## TiN/Al₀.₆₇Sc₀.₃₃N/TiN stack in short circuit ((0001)-oriented wurtzite film, Ti-terminated (111) electrodes), 8 cation planes thick, ordered alloy with zigzag chains of the rarer cation, rock-salt TiN strained to fit the film, abrupt single-domain model, with 1/3 N removed for each outermost cation at its top interface
PBEsol with a finer k-mesh on r2SCAN+rVV10 geometries results
remark: not checked against measurements; the electrode is strained by up to 5.6%
excess energy of the P↑ state over the P↓ state: -0.01 J m-2